r²SCAN+SOC run on silver copper gallium fluoride Ag₂CuGaF₆ (C2/m) finished: volume = 13.5 Å³/atom
PET-OMat-S (machine-learned potential) run on silver indium tin antimonide Ag₄InSn₃Sb₄ (Pm) (remark: without LO-TO splitting) finished: highest zone-center phonon frequency = 146 cm-1
LDA+SOC run on IrRh2 (Immm) finished: density of states within about 0.2 eV of the Fermi level = 1.123 states/eV per atom
r2SCAN run on Zr2CN4 (P-3m1) finished: bulk modulus = 171 GPa
r2SCAN run on beryllium zinc telluride BeZn₃Te₄ (R3m), shear strain of +2.25% between the [11̄00] and [0001] directions finished: static dielectric constant = 10.0
r2SCAN run on Ga₄PAs₃ (P4̄m2) finished: elastic constant C33 = 123.9 GPa, elastic constant C44 = 62.78 GPa, Poisson's ratio (Hill average) = 0.233, Vickers hardness (empirical estimate) = 7.538 GPa, longitudinal speed of sound in a polycrystal = 5.344 km/s, transverse speed of sound in a polycrystal = 3.151 km/s
DSH run on CsRb₂At₃ (P3̄m1), under biaxial strain of +1% in the (0001) plane, other dimensions fixed finished: calculated band gap = 5.47 eV
DD-RSH-CAM run on rubidium sodium sulfide RbNaS (F4̄3m) finished: calculated smallest direct gap = 4.355 eV
HSE06 run on MnP (Cmcm) finished: density of states within about 0.2 eV of the Fermi level = 0.273 states/eV per atom, mean Fermi velocity = 2.194 10⁵ m/s
HSE06 run on TaCr2Mn (F-43m), +2.4% biaxial strain in the (111) plane, other dimensions held finished: calculated band gap = 0.00 eV
LDA run on CsO₄Br (F4̄3m) finished: mean electron effective mass = 0.58 m_e
PBEsol run on SrCdSbH (P3m1) finished: lowest optical phonon at the zone centre (negative if imaginary) = 94.57 cm⁻¹
rVV10 run on Ga₄TeS₃ (P3m1) finished: bulk modulus = 32 GPa
HSE06 run on titanium zinc antimonide TiZn₂Sb (P4/mmm) finished: formation energy = -0.11 eV/atom
PBEsol run on Mg2SiSeS3 (P1) finished: calculated band gap = 2.57 eV
PBEsol+SOC run on thallium(I) selenide (P3̄m1), using the In₂Se cell parameters finished: density of states within about 0.2 eV of the Fermi level = 0.223 states/eV per atom